r2SCAN+rVV10 predicts that a neutral In vacancy in InAl3P3Sb (R3m) (32-site supercell) has a largest on-site spin moment of 0.370 Bohr magnetons.
PET-OMat-S (machine-learned potential) predicts that Co3GaAl2Zn (C2/m) has a volume per atom of 13.1 Å³ per atom.
DFT-LDA predicts that the (010) facet of HgZnSSe (Pm) (18.1 Å slab) has an E_vac − E_VBM of 5.71 eV.
r2SCAN meta-GGA gives the (100) facet of LaAg3Al (I4mm) (8.6 Å slab) a surface energy per unit area of 0.97 J m⁻².
PET-OMAD-S (machine-learned potential) gives CaPdAgSi2 (I-4m2) (remark: without LO-TO splitting) a highest optical phonon frequency at Γ of 417 cm^-1.
TASK gives a Br dopant on a Se site (next to 4 Cd) in Mg2Cd4S3Se3 (P3m1) (site fraction 1/12) a theoretical widest DOS gap near the Fermi level EF of 2.328 eV and a theoretical electronic gap between occupied and empty levels of 0.000 eV.
r2SCAN+SOC predicts that the (001) surface of AgNO3 (P21212) (5.1 Å film) has a theoretical band gap Eg of 2.97 eV.
r2SCAN meta-GGA gives Mg2HfGa5 (I4/mmm) a cell parameter a of 4.006 Å, a lattice parameter c of 17.24 Å, a density ρ of 6.910 g/cc, a mean nearest-neighbour distance of 2.833 Å and a shortest interatomic distance of 2.833 Å.